Calculations on neutral interstitial O in gaspéite (NiCO3) (supercell size: 40 atoms, reference: pure elements) with r2SCAN (remark: not the ground state) yield a defect formation enthalpy ΔHf of 3.64 eV.